Simulation summary

crystal & symmetry & system & functional & remark & result \\
\hline
orthorhombic ZrCoP & No. 62 & r²SCAN geometry, b < a < c setting & LAK + Boltzmann transport with a constant mean free path & not checked against measurements & three-axis average of the transverse orbital MR at a field-mean free path product of 100 T nm 3.3 %; three-axis average of the transverse orbital MR at a field-mean free path product of 1000 T nm 120 %; orbital LMR at B × MFP = 100 T nm (mean of three axes) 0.75 %; orbital LMR at B × MFP = 1000 T nm (mean of three axes) 15 % \\
interstitial oxygen at the Σ3 (111)[1-10] symmetric tilt GB in RuAl (CsCl structure type) & - & most favorable segregation site, 1 solute per 0.62 nm² & r2SCAN & - & d_min(O-Al) at the O solute 1.88 Å; d_min(O-Ru) at the O solute 2.32 Å; net atomic charge of the O solute (Bader) -1.57 e; Hirshfeld magnetic moment on the O solute atom 0.00 μ_B; Voronoi cell volume of the O solute 10.2 Å³ \\
lone Au adatom on a suspended 1T-PtSe2 sheet, one layer thick, with a single Pt vacancy & - & - & HSE06+rVV10 on r²SCAN+rVV10 geometries & the same calculation in r2SCAN+rVV10 missed its lab check & energy at the penetration transition state, referenced to the free atom -1.40 eV; energy relative to an adatom on the pristine sheet at the transition state for passing through -0.04 eV \\
CaBe2Ge2-type SrPt2As2 & - & r²SCAN geometry & HSE06 + Boltzmann transport with a constant mean free path & not checked against measurements & three-axis average of the transverse orbital MR at a field-mean free path product of 100 T nm 2.3 %; three-axis average of the transverse orbital MR at a field-mean free path product of 1000 T nm 51 %; orbital LMR at B × MFP = 100 T nm (mean of three axes) 1.2 %; orbital LMR at B × MFP = 1000 T nm (mean of three axes) 15 % \\